Calculated properties

compound; space group; case; theory; result
Y2O2Te; I4/mmm; F on Te's site; r²SCAN with HSE06 band edges; "transition level above valence band (+1/0) 1.60 eV; transition level below conduction band (+1/0) 0.05 eV"
Ga2(SO4)(TeO3)(OH)2; P21/m; -; r²SCAN+rVV10; calculated least direct gap with spin-orbit coupling 4.90 eV